DFT results

## Si(111), with one F on each top Si atom, etch step (*Si)3SiF + HCl(g) → (*Si)2SiClF + *SiH (HCl breaking the Si-Si back bond), 1.15 nm² cell
HSE06-D3(BJ)//r²SCAN+rVV10 results
remark: r2SCAN+rVV10 missed its lab check on barriers
intrinsic activation barrier (referenced to the adsorbed reactants): 1.93 eV
ETS (relative to separated reactants): 1.82 eV
Ea (reverse): 1.86 eV
overall Ea (max. rise from any state to a later state): 1.93 eV